Calculated properties

Hf2Ru2AsP (space group P-6); GGA-PBEsol; density of states within about 0.4 eV of the Fermi level: 0.486 states/eV per atom
Hf3Nb2O10 (space group I4/mmm); SCAN; density of states within about 0.4 eV of the Fermi level: 0.557 states/eV per atom